{"compound": "rhombohedral Li2TeI6", "space_group": "R-3, #148", "method": "r2SCAN+D3(BJ)", "mean electron mass [electron masses]": 1.34}
{"compound": "rhombohedral KRb2Cu3P2", "space_group": "R-3m, #166", "method": "DFT (PBEsol)", "mean electron mass [electron masses]": 0.45}